Calculated properties

Formula & Space group & Case & Method & Remark & net magnetic moment of the simulation cell (spin only) [μB] & Maximum site-projected spin moment [μB] \\
\hline
Mg3ZnO4 & R-3m & neutral Mg vacancy (site 1 of 2), 32-atom cell & GGA-PBE & - & 2.001 & 0.246 \\
zinc-blende SiC & - & B_C, 1/27 substitution & vdW-DF-C09 & doubtful: the moment doesn't fit the electron count, so bands are partly filled on this k-mesh & 0.778 & 0.147 \\
thortveitite (Sc2Si2O7) & C2/m & Sc_Si^{0}, supercell of 33 atoms & r2SCAN+rVV10 & - & 1 & 0.341 \\
cubic BaF2 & - & Y_Ba, 1/8 substitution & vdW-DF-C09 & doubtful & 0.111 & 0.006 \\